1. the gas-phase dissociation ZrCl3(OAc)⁻ → ZrCl2(OAc)⁻ + Cl: ωB97M-V//ωB97X-D3(BJ) (remark: not checked against measurements; a ground state's spin is unsure; spin-contaminated) D(0 K) 5.06 eV